Simulation summary

At the r²SCAN level, Sc at the Σ7 (321)[-111] symmetric tilt grain boundary in bcc Mo (one solute atom per 0.93 nm²) (remark: not checked against measurements) shows a FS segregation energy with the solute staying at the site exposed by cleavage, substitutional site in bulk Mo as zero (negative = bound) of -1.02 eV.

According to r²SCAN, gold segregated at the Mo(001)∥TiN(001) coincidence interface (one solute atom per 0.79 nm², matched at 8:9 surface cells, rotated by 45°, TiN strained by -0.7% and -0.7%) (remark: not checked against measurements; an idealized interface, with no sites tried inside the TiN) has a fracture-surface segregation energy of a solute in Mo, from a bulk substitutional site to the Mo fracture surface, negative if bound of -2.42 eV.